DFT results

According to r²SCAN with half a core hole, the mean spectrum of 8 random O atoms in a-In-Zn-O (cation ratio In:Zn = 1:5) (quenched, defect-free, sample ID 6, 1 eV broadening applied, energy calibrant: measured ZnO peak) (remark: such values missed their lab check; a learned potential made the glass) has an onset of the O K-edge absorption (where the cross-section reaches 0.25 Mb) of 531.32 eV, a centroid of the O K-edge absorption (over 528 to 548 eV) of 538.72 eV, a peak energy of the O K-edge absorption (1st of 2 peaks) of 534.6 eV and a peak energy of the O K-edge absorption (2nd of 2 peaks) of 537.8 eV.

According to r²SCAN with half a core hole, an O atom (neighbours Ga at 1.85 Å (which has 4 O), Ga at 1.88 Å (4 O), Zn at 1.96 Å (5 O), In at 2.52 Å (6 O)) in non-crystalline In–Ga–Zn oxide with [In]:[Ga]:[Zn] = 3:2:1 (quenched, defect-free, sample ID 3, 1 eV broadening applied, energy calibrant: measured ZnO peak) (remark: such values missed their lab check; a learned potential made the glass) has an onset of the O K-edge absorption (where the cross-section reaches 0.25 Mb) of 532.71 eV, a centroid of the O K-edge absorption (over 528 to 548 eV) of 539.31 eV, a peak energy of the O K-edge absorption (1st of 2 peaks) of 536.0 eV and a peak energy of the O K-edge absorption (2nd of 2 peaks) of 540.1 eV.

At the r²SCAN with a full core hole level, an O atom (neighbours Ga at 1.84 Å (which has 4 O), Ga at 1.87 Å (4 O), Ga at 1.97 Å (5 O); 3.14 Å from the defect) at an O vacancy (charge +2; the missing O was bonded to 3 Ga; nearest metals Ga at 1.5 Å, Ga at 2.0 Å, Ga at 2.8 Å, Ga at 3.0 Å and Ga at 3.4 Å) in amorphous Ga-Zn oxide (Ga:Zn = 5:1) (1 eV broadening, energy scale calibrated to ZnO's measured peak) (remark: such values missed their lab check; a learned potential made the glass) shows an onset of the O K-edge absorption (where the cross-section reaches 0.25 Mb) of 532.94 eV, a centroid of the O K-edge absorption (over 528 to 548 eV) of 538.81 eV, a peak energy of the O K-edge absorption (1st of 3 peaks) of 534.5 eV, a peak energy of the O K-edge absorption (2nd of 3 peaks) of 537.8 eV and a peak energy of the O K-edge absorption (3rd of 3 peaks) of 540.0 eV.

According to r²SCAN with a full core hole, an O atom (neighbours Zn at 1.95 Å (which has 4 O), Zn at 2.18 Å (5 O), Zn at 2.21 Å (5 O), In at 2.29 Å (6 O)) in non-crystalline In–Ga–Zn oxide with [In]:[Ga]:[Zn] = 5:1:6 (quenched, defect-free, sample ID 5, 1 eV broadening applied, energy calibrant: measured ZnO peak) (remark: such values missed their lab check; a learned potential made the glass) has an onset of the O K-edge absorption (where the cross-section reaches 0.25 Mb) of 531.46 eV, a centroid of the O K-edge absorption (over 528 to 548 eV) of 537.94 eV, a peak energy of the O K-edge absorption (1st of 3 peaks) of 534.2 eV, a peak energy of the O K-edge absorption (2nd of 3 peaks) of 537.2 eV and a peak energy of the O K-edge absorption (3rd of 3 peaks) of 544.5 eV.

According to r²SCAN with a full core hole, an O atom (neighbours In at 2.22 Å (which has 5 O), In at 2.24 Å (5 O), Ga at 2.24 Å (5 O), In at 2.30 Å (5 O); 2.42 Å from the defect) at an O vacancy (charge +2; the missing O was bonded to 2 In and 1 Ga; nearest metals In at 1.9 Å, In at 2.3 Å, Ga at 2.6 Å, Ga at 3.1 Å and In at 3.2 Å) in amorphous In-Ga oxide (In:Ga = 1:1) (1 eV broadening, energy scale calibrated to ZnO's measured peak) (remark: such values missed their lab check; a learned potential made the glass) has an onset of the O K-edge absorption (where the cross-section reaches 0.25 Mb) of 531.21 eV, a centroid of the O K-edge absorption (over 528 to 548 eV) of 537.88 eV, a peak energy of the O K-edge absorption (1st of 2 peaks) of 532.4 eV and a peak energy of the O K-edge absorption (2nd of 2 peaks) of 535.6 eV.

According to r²SCAN with half a core hole, an O atom (neighbours Ga at 1.81 Å (which has 4 O), Ga at 1.83 Å (4 O), Zn at 2.05 Å (5 O)) in a-Ga-Zn-O (cation ratio Ga:Zn = 2:1) (quenched, defect-free, sample ID 2, 1 eV broadening applied, energy calibrant: measured ZnO peak) (remark: such values missed their lab check; a learned potential made the glass) has an onset of the O K-edge absorption (where the cross-section reaches 0.25 Mb) of 532.68 eV, a centroid of the O K-edge absorption (over 528 to 548 eV) of 539.19 eV, a peak energy of the O K-edge absorption (1st of 2 peaks) of 536.9 eV and a peak energy of the O K-edge absorption (2nd of 2 peaks) of 540.3 eV.

According to r²SCAN with half a core hole, an O atom (neighbours Ga at 1.87 Å (which has 4 O), Zn at 1.90 Å (3 O), Zn at 1.97 Å (4 O), Zn at 2.15 Å (4 O); 2.75 Å from the defect) at an O vacancy (charge +2; the missing O was bonded to 4 Zn; nearest metals Zn at 2.3 Å, Zn at 2.5 Å, Zn at 2.7 Å, Zn at 2.7 Å and Ga at 3.3 Å) in amorphous Ga-Zn oxide (Ga:Zn = 1:1) (1 eV broadening, energy scale calibrated to ZnO's measured peak) (remark: such values missed their lab check; a learned potential made the glass) has an onset of the O K-edge absorption (where the cross-section reaches 0.25 Mb) of 532.27 eV, a centroid of the O K-edge absorption (over 528 to 548 eV) of 539.17 eV, a peak energy of the O K-edge absorption (1st of 5 peaks) of 534.4 eV, a peak energy of the O K-edge absorption (2nd of 5 peaks) of 536.1 eV, a peak energy of the O K-edge absorption (3rd of 5 peaks) of 537.6 eV and a peak energy of the O K-edge absorption (4th of 5 peaks) of 541.8 eV.

At the r²SCAN with a full core hole level, a hydroxyl's O at interstitial H (charge +1) in amorphous In-Ga-Zn oxide (In:Ga:Zn = 2:1:2) (remark: such values missed their lab check; a learned potential made the glass; some sites aren't minima in HSE06; some sites include a lasting rearrangement of the glass) shows an onset of the O K-edge absorption (where the cross-section reaches 0.25 Mb, with 1 eV broadening, calibrated to ZnO's measured peak, mean over the 6 sites where it's bonded to 2 In and 1 Zn) of 533.29 eV, an onset of the O K-edge absorption (where the cross-section reaches 0.25 Mb, with 1 eV broadening, calibrated to ZnO's measured peak, mean over the 4 sites where it's bonded to 1 In and 1 Zn) of 533.34 eV, an onset of the O K-edge absorption (where the cross-section reaches 0.25 Mb, with 1 eV broadening, calibrated to ZnO's measured peak, mean over the 4 sites where it's bonded to 1 In and 2 Zn) of 533.62 eV, a centroid of the O K-edge absorption (over 528 to 548 eV, with 1 eV broadening, calibrated to ZnO's measured peak, mean over 28 sites) of 539.42 eV, a centroid of the O K-edge absorption (over 528 to 548 eV, with 1 eV broadening, calibrated to ZnO's measured peak, lowest of 28 sites) of 538.82 eV and a centroid of the O K-edge absorption (over 528 to 548 eV, with 1 eV broadening, calibrated to ZnO's measured peak, highest of 28 sites) of 539.94 eV.

At the LAK with a full core hole on r²SCAN geometries level, an O atom (neighbours In at 2.09 Å (which has 5 O), In at 2.22 Å (6 O), In at 2.29 Å (6 O), In at 2.31 Å (6 O)) in a-In-Zn-O (cation ratio In:Zn = 1:2) (quenched, defect-free, sample ID 6, 1 eV broadening applied, energy calibrant: measured ZnO peak) (remark: such values missed their lab check; a learned potential made the glass) shows an onset of the O K-edge absorption (where the cross-section reaches 0.25 Mb) of 531.24 eV, a centroid of the O K-edge absorption (over 528 to 548 eV) of 538.09 eV, a peak energy of the O K-edge absorption (1st of 2 peaks) of 533.5 eV and a peak energy of the O K-edge absorption (2nd of 2 peaks) of 538.6 eV.

According to LAK with a full core hole on r²SCAN geometries, an O atom (neighbours Zn at 1.99 Å (which has 4 O), In at 2.03 Å (5 O), In at 2.08 Å (5 O)) in low-density non-crystalline InGaZnO4 (mass density 4.75 g/cm³) (quenched, defect-free, sample ID 7, 1 eV broadening applied, energy calibrant: measured ZnO peak) (remark: such values missed their lab check; a learned potential made the glass) has an onset of the O K-edge absorption (where the cross-section reaches 0.25 Mb) of 531.05 eV, a centroid of the O K-edge absorption (over 528 to 548 eV) of 538.08 eV, a peak energy of the O K-edge absorption (1st of 3 peaks) of 533.2 eV, a peak energy of the O K-edge absorption (2nd of 3 peaks) of 538.6 eV and a peak energy of the O K-edge absorption (3rd of 3 peaks) of 544.1 eV.

According to r²SCAN with half a core hole, the mean spectrum of 8 random O atoms in non-crystalline In–Ga–Zn oxide with [In]:[Ga]:[Zn] = 1:1:2 (quenched, defect-free, sample ID 8, 1 eV broadening applied, energy calibrant: measured ZnO peak) (remark: such values missed their lab check; a learned potential made the glass) has an onset of the O K-edge absorption (where the cross-section reaches 0.25 Mb) of 531.50 eV, a centroid of the O K-edge absorption (over 528 to 548 eV) of 538.63 eV, a peak energy of the O K-edge absorption (1st of 2 peaks) of 535.2 eV and a peak energy of the O K-edge absorption (2nd of 2 peaks) of 537.9 eV.

At the r²SCAN with a full core hole level, an O atom (neighbours In at 2.08 Å (which has 5 O), In at 2.11 Å (4 O), In at 2.15 Å (5 O); 2.4 Å from the defect) at an O vacancy (charge 0; the missing O was bonded to 4 In; nearest metals In at 1.7 Å, In at 2.1 Å, In at 2.2 Å, In at 2.4 Å and Ga at 3.4 Å) in non-crystalline In–Ga–Zn oxide with [In]:[Ga]:[Zn] = 3:1:2 (1 eV smearing, energy calibration from the experimental ZnO peak position) (remark: such values missed their lab check; a learned potential made the glass; includes a lasting rearrangement of the glass) shows an onset of the O K-edge absorption (where the cross-section reaches 0.25 Mb) of 530.67 eV, a centroid of the O K-edge absorption (over 528 to 548 eV) of 538.19 eV, a peak energy of the O K-edge absorption (1st of 4 peaks) of 532.7 eV, a peak energy of the O K-edge absorption (2nd of 4 peaks) of 534.6 eV, a peak energy of the O K-edge absorption (3rd of 4 peaks) of 537.9 eV and a peak energy of the O K-edge absorption (4th of 4 peaks) of 544.3 eV.

At the r²SCAN with half a core hole level, an O atom (neighbours Ga at 1.87 Å (which has 4 O), Zn at 1.95 Å (5 O), Zn at 2.12 Å (4 O), Zn at 2.15 Å (4 O)) in amorphous In-Ga-Zn oxide (In:Ga:Zn = 1:3:2) (defect-free, quenched sample 6, 1 eV broadening, energy scale calibrated to ZnO's measured peak) (remark: such values missed their lab check; a learned potential made the glass) shows an onset of the O K-edge absorption (where the cross-section reaches 0.25 Mb) of 532.49 eV, a centroid of the O K-edge absorption (over 528 to 548 eV) of 538.85 eV, a peak energy of the O K-edge absorption (1st of 2 peaks) of 535.1 eV and a peak energy of the O K-edge absorption (2nd of 2 peaks) of 545.1 eV.

According to LAK with a full core hole on r²SCAN geometries, an O atom (of a hydroxyl; neighbours Zn at 2.00 Å (which has 4 O), In at 2.26 Å (5 O), In at 2.40 Å (5 O); H at 0.983 Å; 0.98 Å from the defect) at interstitial H (charge +1; as a hydroxyl; nearest metals Zn at 2.6 Å, In at 2.7 Å, In at 3.0 Å, In at 3.0 Å and In at 3.0 Å) in non-crystalline In–Ga–Zn oxide with [In]:[Ga]:[Zn] = 2:1:1 (1 eV smearing, energy calibration from the experimental ZnO peak position) (remark: such values missed their lab check; a learned potential made the glass; includes a lasting rearrangement of the glass) has an onset of the O K-edge absorption (where the cross-section reaches 0.25 Mb) of 533.17 eV, a centroid of the O K-edge absorption (over 528 to 548 eV) of 539.29 eV and a peak energy of the O K-edge absorption (the only peak) of 537.0 eV.

At the r²SCAN with half a core hole level, an O atom (neighbours Ga at 1.85 Å (which has 4 O), In at 2.08 Å (6 O), In at 2.16 Å (6 O)) in amorphous In-Ga oxide (In:Ga = 3:1) (defect-free, quenched sample 6, 1 eV broadening, energy scale calibrated to ZnO's measured peak) (remark: such values missed their lab check; a learned potential made the glass) shows an onset of the O K-edge absorption (where the cross-section reaches 0.25 Mb) of 531.91 eV, a centroid of the O K-edge absorption (over 528 to 548 eV) of 538.71 eV, a peak energy of the O K-edge absorption (1st of 2 peaks) of 533.9 eV and a peak energy of the O K-edge absorption (2nd of 2 peaks) of 538.5 eV.

According to LAK with a full core hole on r²SCAN geometries, an O atom (neighbours In at 2.10 Å (which has 3 O), In at 2.10 Å (5 O), In at 2.24 Å (6 O); 2.3 Å from the defect) at an O vacancy (charge 0; the missing O was bonded to 4 In; nearest metals In at 1.4 Å, In at 2.0 Å, In at 2.4 Å, In at 2.8 Å and Zn at 3.7 Å) in a-In-Zn-O (cation ratio In:Zn = 2:1) (1 eV smearing, energy calibration from the experimental ZnO peak position) (remark: such values missed their lab check; a learned potential made the glass) has an onset of the O K-edge absorption (where the cross-section reaches 0.25 Mb) of 530.74 eV, a centroid of the O K-edge absorption (over 528 to 548 eV) of 538.25 eV, a peak energy of the O K-edge absorption (1st of 5 peaks) of 532.0 eV, a peak energy of the O K-edge absorption (2nd of 5 peaks) of 533.4 eV, a peak energy of the O K-edge absorption (3rd of 5 peaks) of 537.4 eV and a peak energy of the O K-edge absorption (4th of 5 peaks) of 545.1 eV.

At the r²SCAN with a full core hole level, an O atom (neighbours Zn at 1.94 Å (which has 4 O), Ga at 2.01 Å (5 O), Zn at 2.12 Å (4 O), In at 2.33 Å (6 O); 3.14 Å from the defect) at an O vacancy (charge +2; the missing O was bonded to 2 Ga and 2 Zn; nearest metals Ga at 1.9 Å, Zn at 2.4 Å, Ga at 2.4 Å, Zn at 2.5 Å and Zn at 3.6 Å) in non-crystalline In–Ga–Zn oxide with [In]:[Ga]:[Zn] = 2:1:3 (1 eV smearing, energy calibration from the experimental ZnO peak position) (remark: such values missed their lab check; a learned potential made the glass; includes a lasting rearrangement of the glass) shows an onset of the O K-edge absorption (where the cross-section reaches 0.25 Mb) of 531.84 eV, a centroid of the O K-edge absorption (over 528 to 548 eV) of 538.30 eV, a peak energy of the O K-edge absorption (1st of 3 peaks) of 533.5 eV, a peak energy of the O K-edge absorption (2nd of 3 peaks) of 536.0 eV and a peak energy of the O K-edge absorption (3rd of 3 peaks) of 544.2 eV.

At the LAK with a full core hole on r²SCAN geometries level, an O atom (neighbours Ga at 1.90 Å (which has 4 O), Zn at 2.03 Å (4 O), In at 2.08 Å (4 O), In at 2.41 Å (5 O); 2.58 Å from the defect) at an O vacancy (charge +2; the missing O was bonded to 4 In; nearest metals In at 2.0 Å, In at 2.3 Å, In at 2.3 Å, In at 2.4 Å and Ga at 3.8 Å) in non-crystalline In–Ga–Zn oxide with [In]:[Ga]:[Zn] = 2:3:1 (1 eV smearing, energy calibration from the experimental ZnO peak position) (remark: such values missed their lab check; a learned potential made the glass; includes a lasting rearrangement of the glass) shows an onset of the O K-edge absorption (where the cross-section reaches 0.25 Mb) of 532.16 eV, a centroid of the O K-edge absorption (over 528 to 548 eV) of 538.17 eV, a peak energy of the O K-edge absorption (1st of 2 peaks) of 533.9 eV and a peak energy of the O K-edge absorption (2nd of 2 peaks) of 537.0 eV.

At the LAK with a full core hole on r²SCAN geometries level, an O atom (neighbours Ga at 1.80 Å (which has 4 O), Ga at 1.96 Å (5 O), Ga at 1.98 Å (5 O)) in am-Ga2O3 (defect-free melt-quenched model 7, after rearrangement to a lower-energy configuration, 1 eV broadening, energies calibrated against the measured peak of ZnO) (remark: such values missed their lab check; a learned potential made the glass) shows an onset of the O K-edge absorption (where the cross-section reaches 0.25 Mb) of 532.85 eV, a centroid of the O K-edge absorption (over 528 to 548 eV) of 538.80 eV, a peak energy of the O K-edge absorption (1st of 2 peaks) of 534.5 eV and a peak energy of the O K-edge absorption (2nd of 2 peaks) of 542.7 eV.

According to r²SCAN with a full core hole, an O atom (neighbours Ga at 1.83 Å (which has 4 O), Ga at 1.85 Å (4 O), In at 2.53 Å (6 O); 2.79 Å from the defect) at an O vacancy (charge +2; the missing O was bonded to 1 In and 3 Ga; nearest metals Ga at 1.8 Å, Ga at 2.3 Å, In at 2.8 Å, Ga at 3.2 Å and Ga at 3.5 Å) in amorphous In-Ga oxide (In:Ga = 1:2) (1 eV broadening, energy scale calibrated to ZnO's measured peak) (remark: such values missed their lab check; a learned potential made the glass) has an onset of the O K-edge absorption (where the cross-section reaches 0.25 Mb) of 531.97 eV, a centroid of the O K-edge absorption (over 528 to 548 eV) of 538.35 eV, a peak energy of the O K-edge absorption (1st of 2 peaks) of 533.7 eV and a peak energy of the O K-edge absorption (2nd of 2 peaks) of 535.6 eV.

According to r²SCAN with half a core hole, an O atom (neighbours Ga at 1.82 Å (which has 4 O), Ga at 1.89 Å (4 O), Ga at 2.12 Å (5 O); 2.59 Å from the defect) at an O vacancy (charge 0; the missing O was bonded to 3 Ga; nearest metals Ga at 1.4 Å, Ga at 1.7 Å, Ga at 2.1 Å, Ga at 3.1 Å and Ga at 3.6 Å) in a-In-Ga-O (cation ratio In:Ga = 1:5) (1 eV smearing, energy calibration from the experimental ZnO peak position) (remark: such values missed their lab check; a learned potential made the glass) has an onset of the O K-edge absorption (where the cross-section reaches 0.25 Mb) of 531.11 eV, a centroid of the O K-edge absorption (over 528 to 548 eV) of 539.31 eV, a peak energy of the O K-edge absorption (1st of 3 peaks) of 531.7 eV, a peak energy of the O K-edge absorption (2nd of 3 peaks) of 534.9 eV and a peak energy of the O K-edge absorption (3rd of 3 peaks) of 541.9 eV.

At the LAK with a full core hole on r²SCAN geometries level, an O atom (neighbours Zn at 1.86 Å (which has 4 O), In at 2.03 Å (5 O), In at 2.12 Å (5 O); 2.11 Å from the defect) at an O vacancy (charge +2; the missing O was bonded to 3 In; nearest metals In at 2.1 Å, In at 2.1 Å, In at 2.7 Å, Zn at 3.0 Å and In at 3.8 Å) in a-In-Zn-O (cation ratio In:Zn = 5:1) (1 eV smearing, energy calibration from the experimental ZnO peak position) (remark: such values missed their lab check; a learned potential made the glass) shows an onset of the O K-edge absorption (where the cross-section reaches 0.25 Mb) of 531.56 eV, a centroid of the O K-edge absorption (over 528 to 548 eV) of 538.48 eV, a peak energy of the O K-edge absorption (1st of 2 peaks) of 534.2 eV and a peak energy of the O K-edge absorption (2nd of 2 peaks) of 538.1 eV.

At the r²SCAN with half a core hole level, an O atom (neighbours Zn at 1.93 Å (which has 4 O), In at 2.07 Å (6 O), In at 2.08 Å (6 O), In at 2.29 Å (6 O)) in amorphous In-Zn oxide (In:Zn = 1:1) (defect-free, quenched sample 7, 1 eV broadening, energy scale calibrated to ZnO's measured peak) (remark: such values missed their lab check; a learned potential made the glass) shows an onset of the O K-edge absorption (where the cross-section reaches 0.25 Mb) of 531.87 eV, a centroid of the O K-edge absorption (over 528 to 548 eV) of 538.98 eV, a peak energy of the O K-edge absorption (1st of 3 peaks) of 533.3 eV, a peak energy of the O K-edge absorption (2nd of 3 peaks) of 537.6 eV and a peak energy of the O K-edge absorption (3rd of 3 peaks) of 541.9 eV.

At the LAK with a full core hole on r²SCAN geometries level, an O atom (neighbours Ga at 1.86 Å (which has 5 O), Zn at 1.95 Å (4 O), Zn at 1.97 Å (4 O), Zn at 2.05 Å (4 O)) in a-Ga-Zn-O (cation ratio Ga:Zn = 1:2) (quenched, defect-free, sample ID 6, 1 eV broadening applied, energy calibrant: measured ZnO peak) (remark: such values missed their lab check; a learned potential made the glass) shows an onset of the O K-edge absorption (where the cross-section reaches 0.25 Mb) of 533.00 eV, a centroid of the O K-edge absorption (over 528 to 548 eV) of 538.70 eV, a peak energy of the O K-edge absorption (1st of 2 peaks) of 537.1 eV and a peak energy of the O K-edge absorption (2nd of 2 peaks) of 540.7 eV.

At the r²SCAN with half a core hole level, an O atom (neighbours Zn at 1.90 Å (which has 4 O), Zn at 1.94 Å (3 O), Zn at 2.01 Å (4 O), Zn at 2.06 Å (3 O); 2.82 Å from the defect) at an O vacancy (charge 0; the missing O was bonded to 4 Zn; nearest metals Zn at 1.5 Å, Zn at 1.7 Å, Zn at 2.0 Å, Zn at 2.1 Å and Zn at 2.8 Å) in a-Ga-Zn-O (cation ratio Ga:Zn = 1:5) (1 eV smearing, energy calibration from the experimental ZnO peak position) (remark: such values missed their lab check; a learned potential made the glass) shows an onset of the O K-edge absorption (where the cross-section reaches 0.25 Mb) of 531.27 eV, a centroid of the O K-edge absorption (over 528 to 548 eV) of 538.82 eV, a peak energy of the O K-edge absorption (1st of 3 peaks) of 537.1 eV, a peak energy of the O K-edge absorption (2nd of 3 peaks) of 542.8 eV and a peak energy of the O K-edge absorption (3rd of 3 peaks) of 545.1 eV.